With ωB97M-V/SMD//B3LYP-D4 with 12 explicit outer waters and a learned potential's vibrations, we obtain for the aqueous conversion of [Cu(NH3)(OH)(H2O)3]⁺ (square pyramidal, doublet) to [Cu(NH3)(OH)(H2O)4]⁺ (octahedral, doublet) (reaction balanced with liquid water) (remark: not checked against measurements; unsure by about 10 kJ/mol; a structure keeps a stray imaginary mode) a ΔG° at 25 °C of 9.0 kJ mol⁻¹.
Calculations on the aqueous conversion of [VF5(H2O)]²⁻ (octahedral, triplet) to [VF5]²⁻ (trigonal bipyramidal, triplet) (reaction balanced with liquid water) with LC-ωPBE-D3(BJ)/SMD//B3LYP-D4 with no outer waters (remark: not checked against measurements) yield a ΔG° at 25 °C of 7.2 kJ mol⁻¹.
Calculations on the aqueous conversion of [GeF3(OH)2]⁻ (trigonal bipyramidal, singlet) to [GeF3(OH)2(H2O)]⁻ (octahedral, singlet) (balanced by liquid water) with LC-ωPBE-D3(BJ)/SMD//B3LYP-D4 with no outer waters (remark: not checked against measurements) yield a ΔG° at 25 °C of 30.9 kJ mol⁻¹.
With PBE0-D3(BJ)/SMD//B3LYP-D4 with no outer waters, we obtain for the aqueous conversion of [Hf(SO4)2(H2O)4] (dodecahedral, singlet, ligand bound by 4 sulfuryl O) to [Hf(SO4)2(H2O)6] (square antiprismatic, singlet, ligand bound by 2 sulfuryl O) (balanced by liquid water; ligand, in any protonation state: sulfate) (remark: not checked against measurements) a ΔG° at 25 °C of 19.6 kJ mol⁻¹.
With ωB97M-V/SMD//B3LYP-D4 with no outer waters, we obtain for the aqueous conversion of [TaF(OH)5]⁻ (octahedral, singlet) to [TaOF(OH)3]⁻ (trigonal bipyramidal, singlet) (balanced by liquid water) (remark: not checked against measurements) a ΔG° at 25 °C of 6.4 kJ mol⁻¹.
Calculations on the aqueous conversion of [Sr(C6H5O7)(H2O)5]⁻ (dodecahedral, singlet, ligand bound by 1 alcohol OH and 2 carboxyl O, protonated at coordinated alcohol O) to [Sr(C6H5O7)(H2O)6]⁻ (square antiprismatic, singlet, ligand bound by 2 carboxyl O, protonated at alcohol O) (balanced by liquid water; ligand, in any protonation state: citrate) with r2SCAN-D4/SMD//B3LYP-D4 with no outer waters (remark: not checked against measurements) yield a ΔG° at 25 °C of 9.5 kJ mol⁻¹.
With LC-ωPBE-D3(BJ)/SMD//B3LYP-D4 with no outer waters, we obtain for the aqueous conversion of [WO3F(OH)]²⁻ (distorted trigonal bipyramidal, singlet) to [WO2F(OH)3]²⁻ (octahedral, singlet) (balanced by liquid water) (remark: not checked against measurements) a ΔG° at 25 °C of 15.3 kJ mol⁻¹.
Calculations on the aqueous conversion of [BF2(OH)(H2O)] (tetrahedral, singlet) to [BF2(OH)] (trigonal planar, singlet) (reaction balanced with liquid water) with LC-ωPBE-D3(BJ)/SMD//B3LYP-D4 with no outer waters (remark: not checked against measurements) yield a ΔG° at 25 °C of 7.8 kJ mol⁻¹.
Calculations on the aqueous conversion of [MoO2(OH)2(H2O)] (distorted trigonal bipyramidal, singlet) to [MoO2(OH)2(H2O)2] (octahedral, singlet) (balanced by liquid water) with LC-ωPBE-D3(BJ)/SMD//B3LYP-D4 with no outer waters (remark: not checked against measurements) yield a ΔG° at 25 °C of 12.9 kJ mol⁻¹.
Calculations on the aqueous conversion of [Ru(C4H4O6)(H2O)4]⁺ (octahedral, doublet, ligand bound by 1 alcohol O and 1 carboxyl O, protonated at alcohol O and carboxyl O) to [Ru(C4H5O6)(OH)(H2O)4]⁺ (octahedral, doublet, ligand bound by 1 carboxyl O, protonated at alcohol O ×2 and carboxyl O) (balanced by liquid water; ligand, in any protonation state: L-tartrate) with r2SCAN-D4/SMD//B3LYP-D4 with no outer waters (remark: not checked against measurements) yield a ΔG° at 25 °C of 16.8 kJ mol⁻¹.
With r2SCAN-D4/SMD//B3LYP-D4 with no outer waters, we obtain for the aqueous conversion of [Si(C2O4)2(OH)(H2O)]⁻ (octahedral, singlet, ligand bound by 4 carboxyl O) to [Si(C2HO4)(C2O4)(OH)2]⁻ (trigonal bipyramidal, singlet, ligand bound by 3 carboxyl O, protonated at carboxyl O) (balanced by liquid water; ligand, in any protonation state: oxalate) (remark: not checked against measurements) a ΔG° at 25 °C of 9.0 kJ mol⁻¹.
Calculations on the aqueous conversion of [Mn(NH3)6]³⁺ (octahedral, quintet) to [Mn(NH3)6]³⁺ (octahedral, triplet) with r2SCAN-D4/SMD//B3LYP-D4 with no outer waters (remark: not checked against measurements) yield a ΔG° at 25 °C of 26.5 kJ mol⁻¹.
Calculations on the aqueous conversion of [CoF3(H2O)2]⁻ (trigonal bipyramidal, quartet) to [CoF3(H2O)]⁻ (tetrahedral, quartet) (reaction balanced with liquid water) with ωB97M-V/SMD//B3LYP-D4 with no outer waters (remark: not checked against measurements) yield a ΔG° at 25 °C of -8.8 kJ mol⁻¹.
Calculations on the aqueous conversion of [TiO(C4H6O6)(H2O)4]²⁺ (distorted octahedral, singlet, ligand bound by 1 carboxyl O, protonated at alcohol O ×2 and carboxyl O ×2) to [TiO(C4H6O6)(H2O)3]²⁺ (octahedral, singlet, ligand bound by 1 alcohol OH and 1 carboxyl O, protonated at alcohol O, carboxyl O ×2 and coordinated alcohol O) (balanced by liquid water; ligand, in any protonation state: L-tartrate) with LC-ωPBE-D3(BJ)/SMD//B3LYP-D4 with no outer waters (remark: not checked against measurements) yield a ΔG° at 25 °C of -7.4 kJ mol⁻¹.
With PBE0-D3(BJ)/SMD//B3LYP-D4 with no outer waters, we obtain for the aqueous conversion of [MoO2(C4H4O5)(H2O)2] (distorted octahedral, singlet, ligand bound by 1 alcohol O and 1 carboxyl O, protonated at carboxyl O) to [MoO2(C4H5O5)(OH)(H2O)] (octahedral, singlet, ligand bound by 1 alcohol OH and 1 carboxyl O, protonated at carboxyl O and coordinated alcohol O) (balanced by liquid water; ligand, in any protonation state: L-malate) (remark: not checked against measurements) a ΔG° at 25 °C of -3.7 kJ mol⁻¹.
With ωB97M-V/SMD//B3LYP-D4 with no outer waters, we obtain for the aqueous conversion of [Ba(C2H3O2)(H2O)7]⁺ (distorted dodecahedral, singlet, ligand bound by 1 carboxyl O) to [Ba(C2H3O2)(H2O)8]⁺ (capped square antiprismatic, singlet, ligand bound by 1 carboxyl O) (balanced by liquid water; ligand, in any protonation state: acetate) (remark: not checked against measurements) a ΔG° at 25 °C of 10.1 kJ mol⁻¹.
With r2SCAN-D4/SMD//B3LYP-D4 with no outer waters, we obtain for the aqueous conversion of [Sr(HPO4)(H2O)7] (square antiprismatic, singlet, ligand bound by 1 phosphoryl O, protonated at phosphoryl O) to [Sr(HPO4)(H2O)6] (dodecahedral, singlet, ligand bound by 2 phosphoryl O, protonated at phosphoryl O) (balanced by liquid water; ligand, in any protonation state: phosphate) (remark: not checked against measurements) a ΔG° at 25 °C of 7.6 kJ mol⁻¹.
Calculations on the aqueous conversion of [Ga(NH3)4(H2O)2]³⁺ (octahedral, singlet) to [Ga(NH3)4(H2O)]³⁺ (trigonal bipyramidal, singlet) (reaction balanced with liquid water) with PBE0-D3(BJ)/SMD//B3LYP-D4 with no outer waters (remark: not checked against measurements) yield a ΔG° at 25 °C of 8.7 kJ mol⁻¹.
Calculations on the aqueous conversion of [Hf(H2PO2)(OH)3(H2O)2] (distorted octahedral, singlet, ligand bound by 1 O) to [Hf(H2PO2)(OH)3(H2O)] (trigonal bipyramidal, singlet, ligand bound by 1 O) (balanced by liquid water; ligand, in any protonation state: hypophosphite) with PBE0-D3(BJ)/SMD//B3LYP-D4 with no outer waters (remark: not checked against measurements) yield a ΔG° at 25 °C of 15.3 kJ mol⁻¹.
Calculations on the aqueous conversion of [ScF(OH)(H2O)4]⁺ (octahedral, singlet) to [ScF(OH)(H2O)5]⁺ (pentagonal bipyramidal, singlet) (reaction balanced with liquid water) with LC-ωPBE-D3(BJ)/SMD//B3LYP-D4 with no outer waters (remark: not checked against measurements) yield a ΔG° at 25 °C of 26.5 kJ mol⁻¹.
Calculations on the aqueous conversion of [Zn(NO2)(H2O)4]⁺ (distorted octahedral, singlet, ligand bound by 2 O) to [Zn(NO2)(H2O)5]⁺ (octahedral, singlet, ligand bound by 1 N) (balanced by liquid water; ligand, in any protonation state: nitrite) with PBE0-D3(BJ)/SMD//B3LYP-D4 with no outer waters (remark: not checked against measurements) yield a ΔG° at 25 °C of 11.5 kJ mol⁻¹.
Calculations on the aqueous conversion of [NiF4(H2O)2]²⁻ (distorted octahedral, triplet) to [NiF4(H2O)]²⁻ (square pyramidal, triplet) (reaction balanced with liquid water) with ωB97M-V/SMD//B3LYP-D4 with no outer waters (remark: not checked against measurements; a species may have a lower form) yield a ΔG° at 25 °C of 2.8 kJ mol⁻¹.
Calculations on the aqueous conversion of [TaOCl(OH)3(H2O)]⁻ (distorted octahedral, singlet) to [TaOCl(OH)3]⁻ (square pyramidal, singlet) (reaction balanced with liquid water) with PBE0-D3(BJ)/SMD//B3LYP-D4 with no outer waters (remark: not checked against measurements) yield a ΔG° at 25 °C of -3.2 kJ mol⁻¹.
With PBE0-D3(BJ)/SMD//B3LYP-D4 with no outer waters, we obtain for the aqueous conversion of [GeF2(OH)2(H2O)2] (octahedral, singlet) to [GeF2(OH)2(H2O)] (trigonal bipyramidal, singlet) (balanced by liquid water) (remark: not checked against measurements) a ΔG° at 25 °C of -21.7 kJ mol⁻¹.